Calculated properties

Ni5Cu2Zn5 in C2/m
functional: r2SCAN
Bader volume averaged over Ni sites: 12.0 Å³
Bader volume averaged over Cu sites: 11.6 Å³
Bader volume averaged over Zn sites: 11.3 Å³

Nb5Si2P in I4/mcm
functional: r2SCAN
Bader volume averaged over Nb sites: 15.1 Å³
Bader volume averaged over Si sites: 16.0 Å³
Bader volume averaged over P sites: 19.1 Å³